DFT results

r²SCAN shifted to the HSE06 gap predicts that SnB5O7F3 (Cmc2_1) has a refractive index along the a axis at 589 nm of 1.70, a n (E ∥ b, λ = 589 nm) of 1.62 and a refractive index for 589 nm light polarised parallel to the c-axis of 1.69.
r²SCAN+rVV10 shifted to the HSE06 gap gives CaIn2Se4 (Cccm) a refractive index along the a axis at 589 nm of 3.07, a n (E ∥ b, λ = 589 nm) of 2.76 and a refractive index for 589 nm light polarised parallel to the c-axis of 2.73.
r²SCAN+rVV10 shifted to the HSE06 gap predicts that Cs2Y2ZrS6 (C2/m) has an index of refraction at 589 nm for light polarized perpendicular to the ab-plane of 2.24, a refractive index along the a axis at 589 nm of 2.40 and a n (E ∥ b, λ = 589 nm) of 2.41.
r²SCAN shifted to the HSE06 gap predicts that HfTiO4 (P-1) has a refractive index (589 nm, 15° from c) of 2.19, a principal refractive index at 589 nm (17° from b) of 2.24 and a refractive index at 589 nm in a direction 20° from the a axis of 2.32.
r²SCAN+rVV10 shifted to the HSE06 gap gives Ba3InAs3 (Cmce) a refractive index along the a axis at 589 nm of 3.63, a n (E ∥ b, λ = 589 nm) of 3.52 and a refractive index for 589 nm light polarised parallel to the c-axis of 3.53.
r²SCAN shifted to the HSE06 gap predicts that Ac2O2S (P-3m1) has a n_o(589 nm) of 2.15 and a refractive index for 589 nm light polarised parallel to the c-axis of 2.17.
r²SCAN+rVV10 shifted to the HSE06 gap predicts that GaTaBr6 (C2/m) has a refractive index at 589 nm in a direction 54° from the a axis of 0.96, a n (E ∥ b, λ = 589 nm) of 2.38 and a refractive index (589 nm, 36° from c) of 2.63.
r²SCAN shifted to the HSE06 gap gives Sr2InRh3O8 (R3m) a n_o(589 nm) of 2.38 and a refractive index for 589 nm light polarised parallel to the c-axis of 2.10.
r²SCAN shifted to the HSE06 gap gives K2ThO3 (C2/m) an index of refraction at 589 nm for light polarized perpendicular to the ab-plane of 1.77, a n (E ∥ b, λ = 589 nm) of 1.82 and a refractive index along the a axis at 589 nm of 1.82.
r²SCAN+rVV10 shifted to the HSE06 gap gives Pb4HgBr8 (C2/m) a refractive index (589 nm, 66° from c) of 2.29, a n (E ∥ b, λ = 589 nm) of 2.33 and a refractive index at 589 nm in a direction 16° from the a axis of 2.35.
r²SCAN+rVV10 shifted to the HSE06 gap predicts that Ca3HgBr8 (R-3m) has a n_o(589 nm) of 1.96 and a refractive index for 589 nm light polarised parallel to the c-axis of 1.92.
r²SCAN shifted to the HSE06 gap predicts that CaAlF5 (P2_12_12_1) has a refractive index along the a axis at 589 nm of 1.43, a n (E ∥ b, λ = 589 nm) of 1.42 and a refractive index for 589 nm light polarised parallel to the c-axis of 1.43.
r²SCAN+rVV10 shifted to the HSE06 gap gives Ga2Po5 (I4/m) a n_o(589 nm) of 6.09 and a refractive index for 589 nm light polarised parallel to the c-axis of 4.65.
r²SCAN+U shifted to the HSE06 gap gives Rb2LaCeO4 (P2/m) an index of refraction at 589 nm for light polarized perpendicular to the ab-plane of 1.84, a n (E ∥ b, λ = 589 nm) of 1.91 and a refractive index along the a axis at 589 nm of 1.91.
r²SCAN shifted to the HSE06 gap gives YSF (C2/m) a n (E ∥ b, λ = 589 nm) of 2.07, a 589 nm index of refraction with vibration direction nearly normal to (001) of 2.10 and a refractive index at 589 nm in a direction 6° from the a axis of 2.25.
r²SCAN+U+rVV10 shifted to the HSE06 gap gives CsTlCo2Cl8 (P-1) a refractive index at 589 nm in a direction 24° from the a axis of 1.94, a refractive index (589 nm, 41° from c) of 2.26 and a principal refractive index at 589 nm (49° from b) of 2.36.
r²SCAN+rVV10 shifted to the HSE06 gap predicts that MgH4S2I2 (Cmm2) has a refractive index along the a axis at 589 nm of 1.93, a n (E ∥ b, λ = 589 nm) of 2.03 and a refractive index for 589 nm light polarised parallel to the c-axis of 1.99.
r²SCAN+rVV10 shifted to the HSE06 gap gives RbScP2S6 (Fdd2) a refractive index along the a axis at 589 nm of 2.12, a n (E ∥ b, λ = 589 nm) of 2.15 and a refractive index for 589 nm light polarised parallel to the c-axis of 2.28.
r²SCAN+rVV10 shifted to the HSE06 gap predicts that Ge3Te2Se (Pmmn) has a refractive index along the a axis at 589 nm of 4.05, a n (E ∥ b, λ = 589 nm) of 3.86 and a refractive index for 589 nm light polarised parallel to the c-axis of 4.93.
r²SCAN+rVV10 shifted to the HSE06 gap gives C6H4AgNO2 (P2_1/c) a refractive index (589 nm, 34° from c) of 1.69, a n (E ∥ b, λ = 589 nm) of 2.07 and a refractive index at 589 nm in a direction 39° from the a axis of 2.08.
r²SCAN+rVV10 shifted to the HSE06 gap predicts that K2Sc2US6 (C2/m) has an index of refraction at 589 nm for light polarized perpendicular to the ab-plane of 2.08, a refractive index at 589 nm in a direction 32° from the a axis of 2.33 and a principal refractive index at 589 nm (32° from b) of 2.35.
r²SCAN+rVV10 shifted to the HSE06 gap predicts that NaLiPuCl5 (C2/c) has a refractive index (589 nm, 12° from c) of 1.65, a n (E ∥ b, λ = 589 nm) of 1.65 and a refractive index at 589 nm in a direction 11° from the a axis of 1.66.
r²SCAN+rVV10 shifted to the HSE06 gap gives C16H18Se2 (P-1) a refractive index at 589 nm in a direction 19° from the a axis of 1.88, a principal refractive index at 589 nm (18° from b) of 1.89 and a refractive index (589 nm, 45° from c) of 2.04.
Measurements on CaAl4O7 (C2/c) find a refractive index of 1.64 (single crystal, approximate, 0.4% Nd). r²SCAN shifted to the HSE06 gap gives CaAl4O7 (C2/c) a refractive index at 589 nm in a direction 17° from the a axis of 1.61, a n (E ∥ b, λ = 589 nm) of 1.61 and a refractive index (589 nm, 33° from c) of 1.63.